Calculated properties

hexagonal Rb₅PdAs₂ (space group P6₃/mmc) by HSE → calculated VBM–CBM gap 0.00 eV
monoclinic Cs₂W(O₂)₄ (space group P2₁/c) by r²SCAN → calculated VBM–CBM gap 2.89 eV
rhombohedral SrBiMnFeO₆ (space group R3) by HSE → calculated VBM–CBM gap 2.45 eV
Tl3AgF6 (space group C2/m) by HSE → calculated VBM–CBM gap 3.51 eV
Ce3NdY2N6 (space group C2/m) by r²SCAN (remark: 4f levels left out) → calculated VBM–CBM gap 0.00 eV
monoclinic Y₂ScCrS₆ (space group P2₁/c) by HSE → calculated VBM–CBM gap 2.13 eV
orthorhombic Fe₂NiPt₅ (space group Pbam) by r²SCAN → calculated VBM–CBM gap 0.00 eV
rhombohedral Y₂NiCoO₆ (space group R3̄) by r²SCAN+U → calculated VBM–CBM gap 0.93 eV
BiPd2O4 (space group P-1) by HSE → calculated VBM–CBM gap 0.51 eV
triclinic Cu₃(PO₄)₂ (space group P1̄) by r²SCAN → calculated VBM–CBM gap 1.24 eV
tetragonal Y₂RhGa₈ (space group P4/mmm) by r²SCAN → calculated VBM–CBM gap 0.00 eV
FeAmO3 (space group Pnma) by HSE → calculated VBM–CBM gap 2.76 eV
monoclinic Na₂CaNiF₆ (space group P2₁/c) by HSE → calculated VBM–CBM gap 6.59 eV
orthorhombic Li₈Bi₂Po (space group Immm) by HSE → calculated VBM–CBM gap 1.12 eV
monoclinic Rb₅ErMo₄O₁₆ (space group P2/c) by HSE (remark: 4f levels left out) → calculated VBM–CBM gap 5.60 eV
monoclinic Ba₂SrIr₃O₁₂ (space group Cm) by HSE → calculated VBM–CBM gap 0.31 eV